crystal, space group, case, method, remark, result
tetragonal Pt2HfMgSr, "I-4m2, no. 119", -, HSE06 hybrid DFT, -, "near-Fermi-level density of states (DOS, window half-width ≈ 0.4 eV) 0.502 states/eV per atom"
tetragonal GaCu3La2Ge4, "P-4m2, no. 115", "neutral gallium-on-germanium antisite defect (site 3 of 3), 30-atom supercell", GGA-PBEsol, -, "near-Fermi-level density of states (DOS, window half-width ≈ 0.4 eV) 0.287 states/eV per atom"
Y4AsSe3, Pm-3m, "Lu substituting for Y (next to 2 As and 4 Se), 1 in 16", r2SCAN meta-GGA, -, "near-Fermi-level density of states (DOS, window half-width ≈ 0.4 eV) 0.418 states/eV per atom"
tetragonal InCuPt2, "I4/mmm, no. 139", -, GGA-PBEsol, -, "near-Fermi-level density of states (DOS, window half-width ≈ 0.4 eV) 0.298 states/eV per atom"
cubic Cu3AsS4, "P-43m, no. 215", "boron at the arsenic position, 1 out of 4", vdW-DF-cx, -, "near-Fermi-level density of states (DOS, window half-width ≈ 0.4 eV) 0.457 states/eV per atom"
L12 Co3Ta, "Pm-3m, no. 221", "aluminum at the tantalum position, 1 out of 8", GGA-PBEsol, -, "near-Fermi-level density of states (DOS, window half-width ≈ 0.4 eV) 1.218 states/eV per atom"
monoclinic Rh2AsBi, "P21/c, no. 14", "neutral arsenic-on-bismuth antisite defect, 32-atom supercell", r2SCAN meta-GGA, -, "near-Fermi-level density of states (DOS, window half-width ≈ 0.4 eV) 0.523 states/eV per atom"
tetragonal Al4Mo11Nb, "I-42m, no. 121", -, r2SCAN meta-GGA, -, "near-Fermi-level density of states (DOS, window half-width ≈ 0.4 eV) 0.394 states/eV per atom"
LaPt2Ge, Pnma, -, vdW-DF3-opt2, -, "near-Fermi-level density of states (DOS, window half-width ≈ 0.4 eV) 0.366 states/eV per atom"
V6AlN, R-3, -, EV93, -, "near-Fermi-level density of states (DOS, window half-width ≈ 0.4 eV) 0.971 states/eV per atom"
monoclinic Au6PtMg, "C2/m, no. 12", "neutral vacancy on the magnesium sublattice, 32-atom supercell", GGA-PBEsol, -, "near-Fermi-level density of states (DOS, window half-width ≈ 0.4 eV) 0.348 states/eV per atom"
AgZn4, I4/mmm, -, r2SCAN meta-GGA, doubtful, "near-Fermi-level density of states (DOS, window half-width ≈ 0.4 eV) 0.247 states/eV per atom"
orthorhombic Al3Cu3IrCo2, "Fmm2, no. 42", -, MS1, -, "near-Fermi-level density of states (DOS, window half-width ≈ 0.4 eV) 0.468 states/eV per atom"
rhombohedral CuY2Mg3, "R-3m, no. 166", -, DFT-LDA, -, "near-Fermi-level density of states (DOS, window half-width ≈ 0.4 eV) 0.949 states/eV per atom"
tetragonal Rh2MoZr3, "P4/mmm, no. 123", "neutral vacancy on the molybdenum sublattice, 24-atom supercell", GGA-PBEsol, -, "near-Fermi-level density of states (DOS, window half-width ≈ 0.4 eV) 0.776 states/eV per atom"
rhombohedral NiPtCoSi3, "R3m, no. 160", -, r2SCAN meta-GGA, -, "near-Fermi-level density of states (DOS, window half-width ≈ 0.4 eV) 0.451 states/eV per atom"
tetragonal Ni8Ge, "I4/mmm, no. 139", "neutral vacancy on the nickel sublattice (next to 2 Ge and 10 Ni), 27-atom supercell", GGA-PBEsol, -, "near-Fermi-level density of states (DOS, window half-width ≈ 0.4 eV) 1.482 states/eV per atom; largest local magnetic moment (spin contribution) 0.392 Bohr magnetons"
monoclinic Y2Ca3SrO6, "Cm, no. 8", -, HISS, -, "near-Fermi-level density of states (DOS, window half-width ≈ 0.4 eV) 0.163 states/eV per atom; mixing enthalpy with respect to P-3m1 Ca2YO3 and P-3m1 Sr2YO3 12.43 meV per atom"
SrCu7O12, Im-3, "Zn substituting for Cu (4-fold site), 1 in 14", GGA-PBEsol, -, "near-Fermi-level density of states (DOS, window half-width ≈ 0.4 eV) 0.568 states/eV per atom"
trigonal diiron silicide (Fe2Si), "P-3m1, no. 164", -, BEEF-vdW, -, "near-Fermi-level density of states (DOS, window half-width ≈ 0.4 eV) 0.623 states/eV per atom; spin polarization ratio near the Fermi energy 28.84 %; largest local magnetic moment (spin contribution) 2.555 Bohr magnetons"
orthorhombic Cu5NiPt2, "Pmmm, no. 47", "neutral copper-on-platinum antisite defect, 32-atom supercell", HSE06 hybrid DFT, -, "near-Fermi-level density of states (DOS, window half-width ≈ 0.4 eV) 0.377 states/eV per atom"
trigonal AgPt2Te3, "P-3m1, no. 164", -, GGA-PBEsol, -, "near-Fermi-level density of states (DOS, window half-width ≈ 0.4 eV) 0.348 states/eV per atom"
Au3Ag2In, P-6m2, -, r2SCAN meta-GGA, -, "near-Fermi-level density of states (DOS, window half-width ≈ 0.4 eV) 0.284 states/eV per atom"
HfMo2N3, P6322, -, r2SCAN+D3(BJ), -, "near-Fermi-level density of states (DOS, window half-width ≈ 0.4 eV) 0.394 states/eV per atom"